Calculated properties

Compound	Space group	Case	Functional	Remark	Formation energy [eV]
ordered PbS<sub>0.125</sub>Te<sub>0.875</sub>	P-1, no. 2	V<sub>Te</sub><sup>×</sup> (site 4 of 4), 32-atom cell, chemical potentials of the pure elements	SOGGA	doubtful: it includes the strain energy of another functional's geometry	2.21